Calculated properties

Formula, Symmetry, Case, Method, Remark, Result
sinoite (N2OSi2), -, "N monovacancy, spin magnetic moments of 1 and 0 μB in charge states 0 and -1, respectively", r²SCAN, the same atoms are lower as another defect; such energies were too low in their lab check, "vertical photoluminescence energy for electron capture at charge 0 1.33 eV; vertical photoionisation energy for electron release from charge state -1 3.80 eV; vertical PL energy, valence band hole captured by the defect at q = -1 1.83 eV; E_abs for hole photoemission to the valence band from q = 0 (vertical) 4.30 eV"
monoclinic HfO2, "P21/c, monoclinic", "substitutional S impurity at the O site, O site with Hf coordination number 3 and average bond distance 2.08 Å, supercell moment 0 μB for charge +2, 1 μB for charge +1", HSE06, it has rearranged away from the named sites; one charge is never the lowest (negative U); the host also self-traps holes; such energies were too low in their lab check, "vertical PL energy, valence band hole captured by the defect at q = +1 0.16 eV; E_abs for hole photoemission to the valence band from q = +2 (vertical) 4.79 eV"
GaInO4Zn, "P2/m, monoclinic", "substitutional Ir impurity at the Ga site, cation-ordered structure, total magnetic moment 1 μB for q = +1 and 2 μB for q = 0", DD-r2SCAN, a lower electronic state was found; such values missed their lab check, "vertical photoluminescence energy for electron capture at charge +1 0.21 eV; vertical photoionisation energy for electron release from charge state 0 2.68 eV; vertical PL energy, valence band hole captured by the defect at q = 0 1.40 eV; E_abs for hole photoemission to the valence band from q = +1 (vertical) 3.87 eV"
4H-SiC, P63mc, "Be on C's site, on the quasi-cubic site of C, net spin 0 μB at charge +4 and 1 μB at charge +3", r²SCAN, it has rearranged away from the named sites; an unsure charge correction; such energies were too low in their lab check, vertical photoluminescence energy for electron capture at charge +4 1.84 eV; E_abs for hole photoemission to the valence band from q = +4 (vertical) 0.76 eV
β-N4Si3, -, "N self-interstitial, spin state with total moment 1 μB for defect charge 0 and 0 μB for defect charge -1, metastable form of the defect at charge -1", HSE06, such energies were too low in their lab check, "vertical photoluminescence energy for electron capture at charge 0 1.96 eV; vertical photoionisation energy for electron release from charge state -1 3.92 eV; vertical PL energy, valence band hole captured by the defect at q = -1 1.85 eV; E_abs for hole photoemission to the valence band from q = 0 (vertical) 3.81 eV"
c-Si, -, "Cd interstitial defect, spin magnetic moments of 0 and 1 μB in charge states +2 and +1, respectively", HSE06, one charge is never the lowest (negative U); such energies were too low in their lab check, "vertical photoluminescence energy for electron capture at charge +2 0.54 eV; vertical photoionisation energy for electron release from charge state +1 0.56 eV; vertical PL energy, valence band hole captured by the defect at q = +1 0.58 eV; E_abs for hole photoemission to the valence band from q = +2 (vertical) 0.60 eV"
monoclinic Ga2O3, -, "substitutional As impurity at the O site, 3-coordinate O site, mean O–Ga bond length 1.91 Å, spin-only moments 1 μB (charge +2) and 0 μB (charge +1), charge +1 in a higher-lying local minimum", HSE06, one charge is never the lowest (negative U); such energies were too low in their lab check, vertical photoluminescence energy for electron capture at charge +2 0.90 eV; vertical photoionisation energy for electron release from charge state +1 3.09 eV
alpha-quartz SiO2, P3221, "interstitial O, net spin 1 μB at charge -1 and 0 μB at charge -2, in a metastable form at charge -2", HSE06, such energies were too low in their lab check, "vertical photoluminescence energy for electron capture at charge -1 0.88 eV; vertical photoionisation energy for electron release from charge state -2 4.94 eV; vertical PL energy, valence band hole captured by the defect at q = -2 2.88 eV; E_abs for hole photoemission to the valence band from q = -1 (vertical) 6.94 eV"
rutile O2Sn, -, "substitutional W impurity at the Sn site, spin magnetic moments of 0 and 1 μB in charge states +2 and +1, respectively", HISS, such values missed their lab check, "vertical photoluminescence energy for electron capture at charge +2 0.61 eV; vertical photoionisation energy for electron release from charge state +1 2.59 eV; vertical PL energy, valence band hole captured by the defect at q = +1 1.46 eV; E_abs for hole photoemission to the valence band from q = +2 (vertical) 3.44 eV"
zinc-blende InP, -, "In monovacancy, spin magnetic moments of 2 and 1 μB in charge states -1 and -2, respectively", HISS, the same atoms are lower as another defect; the spin is unsure; such values missed their lab check, "vertical photoluminescence energy for electron capture at charge -1 0.28 eV; vertical photoionisation energy for electron release from charge state -2 1.15 eV; vertical PL energy, valence band hole captured by the defect at q = -2 0.57 eV; E_abs for hole photoemission to the valence band from q = -1 (vertical) 1.45 eV"
monoclinic O2Zr, "P21/c, monoclinic", "substitutional Hg impurity at the Zr site, spin state with total moment 0 μB for defect charge 0 and 1 μB for defect charge -1, metastable form of the defect at charge 0", DD-r2SCAN, a lower electronic state was found; one charge is never the lowest (negative U); such values missed their lab check, vertical photoluminescence energy for electron capture at charge 0 3.60 eV
wurtzite GaN, "P63mc, hexagonal", "complex formed by a N monovacancy and a substitutional Li impurity at the Ga site, spin state with total moment 1 μB for defect charge 0 and 0 μB for defect charge -1, metastable form of the defect at charge -1", DD-r2SCAN, one charge is never the lowest (negative U); such values missed their lab check, "vertical photoluminescence energy for electron capture at charge 0 1.15 eV; vertical photoionisation energy for electron release from charge state -1 3.11 eV; vertical PL energy, valence band hole captured by the defect at q = -1 0.58 eV; E_abs for hole photoemission to the valence band from q = 0 (vertical) 2.55 eV"